DFT results

formula  system  functional  remark  segregation energy at the most favorable segregation site, referenced to the lowest-energy bulk W site (negative means segregation is favorable) [eV]
F at the Σ = 5 (210)[001] symmetric tilt grain boundary in bcc W  solute coverage of 1.11 nm⁻²  PBEsol  the same calculation in r2SCAN missed its lab check  -3.16